* V_O+N near the a-Al2O3/ZnO(11-20) interface, 0.5 Å into the ZnO from interface 1: TASK (remark: one site in one model; one charge is only metastable; the defect moves or rebonds away from this site; includes a wider rearrangement of the stack; an unsure charge correction; its depth differs with its charge; the same calculation in HSE06 missed its lab check) +5/+3 trap level above the ZnO valence band edge -0.48 eV, +4/+3 trap level above the ZnO valence band edge -1.03 eV